First-principles data

Compound & Space group & Case & Functional & Remark & Result \\
\hline
amorphous phase of InGaZnO4 (3 K/ps quench) & - & In atom (bonded to 5 O; to 4 O without the defect; 3.37 Å from the defect) at an O vacancy (charge +2; the missing O was bonded to 2 In and 1 Zn; nearest metals In at 2.2 Å, Zn at 2.5 Å, Ga at 2.9 Å, In at 3.4 Å and Zn at 3.5 Å) & HSE06 on r2SCAN geometries & such values missed their lab check, which had only other elements; a learned potential made the glass; the sign means little, as η is near 1 & ¹¹⁵In NMR quadrupolar coupling parameter C_Q -321 MHz \\
a-Si3N4 with 4.3 NH2/nm² and 4.3 NH/nm² & - & MoO2Cl2 adsorbed on a full inhibitor layer of CF3C2H4SH (bound by CF3C2H4SH + NH2* → C3H4SF3* + NH3; 3.4 per nm²), less one molecule per cell,, slab cell with a surface area of 1.16 nm² & transition-state theory on r2SCAN+rVV10 & not checked against measurements; one patch of a glass that a learned potential made; the reference layer relaxed to a lower form; the slab has a lower form; with estimated vibrations & kB T² d ln k_des/dT for molecular desorption at 400 °C 0.85 eV; log10 of the frequency factor for molecular desorption in s⁻¹ at 400 °C 18.2; base-10 logarithm of the rate constant for desorption of the intact molecule in s⁻¹ at 250 °C 10.0; base-10 logarithm of the rate constant for desorption of the intact molecule in s⁻¹ at 400 °C 11.9; base-10 logarithm of the rate constant for desorption of the intact molecule in s⁻¹ at 550 °C 13.0 \\
the gas-phase dissociation GeCl2(NEtMe)⁻ → GeCl(NEtMe)⁻ + Cl & - & - & ωB97M-V//ωB97X-D3(BJ) & not checked against measurements & E_diss at 0 K 4.49 eV \\
H-passivated Si(100)-2×1 with each dimer atom bonded to one H & - & (benzene)(1,3-cyclohexadiene)ruthenium adsorbed, slab cell with a surface area of 1.18 nm² & optB88-vdW//r2SCAN+rVV10 & not checked against measurements & ΔE_ads for the molecularly adsorbed state (negative = stable) -0.74 eV \\
MoOCl4 adsorbed on Mo(110) precovered with 8.0 Cl per nm² & - & 1.12 nm² cell & optB88-vdW//rev-vdW-DF2 & the same calculation in rev-vdW-DF2 missed its lab check on clean surfaces; the layer rearranges into a higher form than its reference, and a lower one may exist; an adsorbed state may be short-lived & binding energy to the surface (negative if bound) -1.43 eV \\
a-MoO3 with 4.1 OH/nm² (Mo native oxide model) & - & reaction [C6H6N]* + MoCl5 → Cl* + [C6H6N]MoCl4 at a full inhibitor layer of aniline (bound by aniline + OH* → C6H6N* + H2O; 2.7 per nm²), less one molecule per cell,, in-plane cell area 1.46 nm², pressure of the gas 10 Pa & transition-state theory on HSE06-D3(BJ)//r2SCAN+rVV10 & not checked against measurements; a structure isn't fully relaxed; an inhibitor lifts off the surface, over an unknown barrier; from a constrained structure, not a true saddle; its electronic state is in doubt; one patch of a glass that a learned potential made; with estimated vibrations & log10 of the site-normalized net reaction rate in s⁻¹ at 250 °C, with competing channels neglected 1.8; log10 of the site-normalized net reaction rate in s⁻¹ at 400 °C, with competing channels neglected 4.0; log10 of the site-normalized net reaction rate in s⁻¹ at 550 °C, with competing channels neglected 3.9 \\
cubic GaP & - & Na interstitial defect (Na_i), optimal growth conditions for doping, Na at -0.46 eV on a chemical-potential scale where the pure element is 0 & r2SCAN with HSE06 band edges + a hydrogenic model with r2SCAN's band mass & a lower state may be missing; not checked against measurements & formation energy at the VBM for charge state 0 2.85 eV \\
bare NiAl(110) & - & surface Al atom (bonded to 6 Ni and 2 Al, and to F and N of the adsorbate; 0.3 Å above the adsorbate-free surface's top heavy atom) beside reacted NF3 (split into N (on Al and Ni) and 3 × F (on Al)), coverage 1.08 per nm² & RPBE ΔSCF on r2SCAN+rVV10 geometries & its lab check passed, but had no case like this; its calibration, in a metal, may not carry over; other products may be lower & aluminum 2p3/2 electron binding energy below the Fermi level after calibration against a single experimental peak 73.15 eV \\
clean 2-layer Ge/Si(001)-2×1 & - & reaction Ge2H6(g) → GeH3* + GeH3* (dissociative adsorption; the two halves go to facing atoms of two dimer rows) at whichever two nearby dimer atoms give the lowest path (bare Ge and bare Ge), lateral cell area of 2.36 nm² & transition-state theory on rev-vdW-DF2//r2SCAN+rVV10 & r2SCAN+rVV10 missed its lab check on barriers & log10(rate/s⁻¹) per free site from the gas at 1 Torr, 400 °C -0.4; log10(rate/s⁻¹) per free site from the gas at 1 Torr, 600 °C 0.1; log10(rate/s⁻¹) per free site from the gas at 1 Torr, 800 °C 0.4; log10(rate/s⁻¹) per free site from the gas at 1 Torr, 1000 °C 0.7; log10 k_ads→TS (k in s⁻¹) at 400 °C 7.0; log10 k_ads→TS (k in s⁻¹) at 600 °C 8.2 \\
O interstitial in 5:1:6 (In:Ga:Zn) amorphous In-Ga-Zn oxide & - & averaged across sites & HSE06 (relaxed in HSE06) & a learned potential made the glass; not checked against measurements, and a related check on crystals missed & effective electron correlation energy (U) -0.86 eV \\
displacement of one H2O from [Co(H2O)6]²⁺(aq) by CH2N5⁻(aq) to form [Co(CH2N5)(H2O)5]⁺(aq) & - & ligand, in any protonation state: 5-aminotetrazolate & r2SCAN-D4/SMD//B3LYP-D4 with no outer waters & the same calculation in ωB97M-V/SMD missed its lab check; the method's mean absolute error on like measurements is 8.8 log units & binding constant expressed as log10 K at 25 °C 5.9 \\
Mg in place of Ga with additional H near the interface of amorphous SiO2 atop amorphous InGaZnO4 in model 2 & - & 3.9 Å deep in a-InGaZnO4, measured from interface 1 & HISS & one site in one model; not checked against measurements & energy of reaction for passivation, atoms referenced to H2 molecules, Fermi energy at midgap of a-InGaZnO4 (negative = exothermic) -2.23 eV \\
gas-phase reaction HfCp2Cl2 + Si(OH)(CH3)(OSiH3)2 → Hf(OSi(CH3)(OSiH3)2)Cp2Cl + HCl & - & second reactant: a molecular model of a silanol beside a methyl; surface modeled: a low-k organosilicate & ωB97X-D3(BJ) & - & r_Hf–O (new bond in product 1) 1.98 Å; MBO of the newly formed Hf–O bond in product 1 0.92; q_Hirshfeld(Hf) in product 1 0.59 e; interatomic distance R(H-Cl) of the newly created bond in the second product 1.28 Å; H-Cl Mayer BO (bond formed, product 2) 0.99 \\
S–Zr pair (neutral atoms, isolated) & - & lowest state found, a positive value means Zr is the positive end of the dipole & scalar-relativistic r2SCAN & - & dipole moment with the atoms 0.5 Å apart 3.22 D; dipole moment with the atoms 0.6 Å apart 3.78 D; dipole moment with the atoms 0.7 Å apart 3.09 D; dipole moment with the atoms 0.8 Å apart 2.14 D; dipole moment with the atoms 0.9 Å apart 1.61 D; dipole moment with the atoms 1 Å apart 1.00 D \\
coherent epitaxial Zn film on Ir(111) & - & - & r2SCAN+rVV10 & this method missed its lab check on wetting & energy per atom to add ML 1, referenced to strain-free bulk metal (negative if wetting) -0.89 eV; energy change per atom on transferring metal from its unstrained bulk to monolayer 2 -0.11 eV; energy change per atom on transferring metal from its unstrained bulk to monolayer 3 -0.03 eV; γ(1 ML/substrate) − γ(bare substrate), with μ_metal = E_bulk -2.24 J m-2; monolayer binding energy per adatom, relative to atoms in vacuum, for the first ML (> 0 if bound) 2.57 eV; burial energy per atom of the first monolayer, below the substrate's top layer 0.39 eV \\
amorphous In-Ga-Zn-O (In:Ga:Zn = 2:1:1) & - & O atom (bonded to 1 In, 2 Ga and 1 Zn at 1.87 to 2.31 Å), quenched, defect-free, sample ID 3 & LAK on r2SCAN geometries & such values missed their lab check; a learned potential made the glass; the sign means little, as η is near 1 & nuclear quadrupole coupling constant C_Q of ¹⁷O 3.32 MHz \\
amorphous SiO2 with 4.1 OH per nm² & - & pentanenitrile adsorbed, 1.45 nm² cell & transition-state theory on HSE06-D3(BJ)//r2SCAN+rVV10 & not checked against measurements; one patch of a glass that a learned potential made; the slab has a lower form & kB T² d ln k_des/dT for molecular desorption at 250 °C 1.22 eV; base-10 logarithm of the rate constant for desorption of the intact molecule in s⁻¹ at 150 °C 3.7; base-10 logarithm of the rate constant for desorption of the intact molecule in s⁻¹ at 250 °C 6.5; base-10 logarithm of the rate constant for desorption of the intact molecule in s⁻¹ at 350 °C 8.3; base-10 logarithm of the rate constant for desorption of the intact molecule in s⁻¹ at 450 °C 9.7 \\
scission of surface-bound CH2OH into surface-bound CH2 and OH on the Hf/N termination of HfN(100) & - & - & RPBE//rev-vdW-DF2 & the program warned about an electronic state & ETS − EIS, with the adsorbed reactant as initial state 0.44 eV \\
dissociation of adsorbed O3 into adsorbed O2 and O on Cu(111) & - & - & optB88-vdW//rev-vdW-DF2 & not checked against measurements & surface reaction energy ΔE, each adsorbate in its own cell -1.66 eV \\
gas-phase ligand-exchange reaction TaCl5 + SiH2I2 → TaCl4I + SiH2ClI & - & - & CCSD(T)//ωB97X-D3(BJ) & not checked against measurements & ΔHr(T = 298 K) -3.3 kJ mol⁻¹ \\
HfZrO4 & P2_1 & substitutional Mg on the Zr site (Mg_Zr), chemically ordered alloy & r2SCAN with HSE06 band edges & a further charge may be stable & most positive stable charge 0.00 e; lower limit of the stable charge states -2 e \\
gaseous Al(N(CH3)2)3 & - & - & PBE0-D3(BJ) & - & μ 0.00 D; HOMO energy -5.91 eV; calculated ΔE_HOMO-LUMO 5.60 eV; E_ZPE 649.1 kJ mol⁻¹; standard-state entropy at 298 K 486 J/(mol K) \\
gaseous TiCp(OMe) & - & name: (cyclopentadienyl)(methoxo)titanium & binary-encounter-Bethe (BEB) theory on Hartree-Fock orbitals with an ωB97M-V threshold & not checked against measurements; Hartree-Fock's electronic state may differ from DFT's & total electron-impact ionization cross section at 8 eV 0.236 Å²; total electron-impact ionization cross section at 10 eV 0.774 Å²; total electron-impact ionization cross section at 12 eV 1.82 Å²; total electron-impact ionization cross section at 15 eV 3.57 Å²; total electron-impact ionization cross section at 20 eV 7.33 Å²; total electron-impact ionization cross section at 30 eV 13.0 Å² \\
reaction dmpd* → CH3C(CH2)CHC(CH2)CH2* + H* on Ru(10-15) & - & dmpd: 2,4-dimethylpentadienyl & optB88-vdW//rev-vdW-DF2 & the same calculation in rev-vdW-DF2 missed its lab check & ETS − EIS, with the adsorbed reactant as initial state 0.84 eV \\